compound	case	method	remark	height of the first electrode layer above the film's outermost cations [Å]	rumpling of the electrode's first atomic plane [Å]	net Bader charge on the half of the electrode adjacent to the interface [e/nm²]	⟨q$_{Bader}$⟩ of the film's outermost N atoms [e]	maximum vertical offset Δz of the film's N from its outermost cations (positive toward the electrode) [Å]
wurtzite AlN(0001) capacitor with Ru(0001) electrodes under short-circuit boundary conditions	8 cation planes thick, hcp Ru strained to fit the film, abrupt single-domain model, with 1/3 N added for each outermost cation at its top interface, polarized toward the top interface, at the interface that the polarization points toward	r²SCAN+rVV10	not checked against measurements	2.79	0.05	-0.41	-2.11	1.69